Calculated properties

When O4OsTl [I41/a, no. 88] is calculated with DFT-r2SCAN, the formation energy from the elements is -1.02 eV atom⁻¹. We ran DFT-r2SCAN on N2S3Sc4 [C2/m, no. 12] and found that its mass density is 3.22 g/cm³, its ΔE vs. competing phases is 42 meV/atom and its cohesive energy is 5.97 eV atom⁻¹. When SrMoN2 [P4/nmm] is calculated with DFT-r2SCAN, the maximum local magnetic moment is 0.54 μB, the μ_0M_s is 0.00 T, the unsigned degree of spin polarisation at E_F is 0.0 % and the E(lowest non-FM order) − E(FM) is -8 meV per magnetic atom. We ran DFT-r2SCAN on ScSeF [I4/m] and found that its calculated minimum vertical gap between the valence and conduction bands is 2.07 eV.